crystal; symmetry; method; result; experiment
TlF5; Cm; DFT-HSE06; "calculated direct gap E_g^dir 4.62 eV; calculated band gap in the presence of spin-orbit coupling 4.61 eV; calculated spin-orbit-corrected direct band-gap energy 4.61 eV"; -
PtI2Cl2; Cmmm; DFT-HSE06; "calculated direct gap E_g^dir 1.39 eV; calculated band gap in the presence of spin-orbit coupling 1.18 eV; calculated spin-orbit-corrected direct band-gap energy 1.29 eV"; -
MgScGaO4; Imma; DFT-HSE06; "calculated direct gap E_g^dir 4.78 eV; calculated band gap in the presence of spin-orbit coupling 4.78 eV"; -
ferroelectric Sn2P2S6; -; GW (G0W0 from r²SCAN); "calculated direct gap E_g^dir 3.35 eV; renormalisation factor Z at the valence-band maximum 0.77; quasiparticle renormalization factor Z at the CBM 0.79; calculated band gap in the presence of spin-orbit coupling 3.22 eV; calculated spin-orbit-corrected direct band-gap energy 3.32 eV"; -
BaVF5; C2/c; DFT-HSE06; calculated direct gap E_g^dir 3.68 eV; -
LuZrF7; P2_1; DFT-HSE06; "calculated direct gap E_g^dir 8.40 eV; calculated band gap in the presence of spin-orbit coupling 8.36 eV; calculated spin-orbit-corrected direct band-gap energy 8.37 eV"; -
CaIn2O4; Cmcm; DFT-HSE06; "calculated direct gap E_g^dir 3.33 eV; calculated band gap in the presence of spin-orbit coupling 3.18 eV"; CaIn2O4 (Pnma): band gap 3.2 eV (powder, approximate, RuO2-loaded photocatalyst)
Rb2ThI4Cl2; C2/m; DFT-HSE06; "calculated direct gap E_g^dir 4.11 eV; calculated band gap in the presence of spin-orbit coupling 3.93 eV; calculated spin-orbit-corrected direct band-gap energy 4.01 eV"; -
V3Sb(PO4)4; Pm; r²SCAN+U; "calculated direct gap E_g^dir 1.32 eV; calculated band gap in the presence of spin-orbit coupling 1.23 eV"; -
RbHg2VBr8; P-1; DFT-HSE06; "calculated direct gap E_g^dir 2.51 eV; calculated band gap in the presence of spin-orbit coupling 2.49 eV"; -
BrF5; Cmc2_1; DFT-HSE06; "calculated direct gap E_g^dir 5.40 eV; calculated band gap in the presence of spin-orbit coupling 5.22 eV"; -
Sr2CaNpO6; P2_1/c; DFT-HSE06; calculated direct gap E_g^dir 4.36 eV; -